Calculated properties

Task: estimate the revPBE result for the (100) surface of ZnSiO3 (C2/m) (5.0 Å film) (remark: doubtful: it includes the strain energy of another functional's geometry).
Answer: surface energy 1.2 J/m2

Task: estimate the DFT (PBEsol) result for the (112̄0) facet of CuZnSe₂ (No. 160) (7.8-Å-thick slab).
Answer: surface energy 0.5 J/m2

Q: What does DFT-LDA give for the (001) facet of PdAu₂ (No. 139) (17.8-Å-thick slab)?
A: The surface energy is 1.5 J/m2.

Q: What does SevenNet-0 (machine-learned potential) give for the (112̄0) facet of CdZnO₂ (No. 156) (10.1-Å-thick slab)?
A: The surface energy is 0.6 J/m2.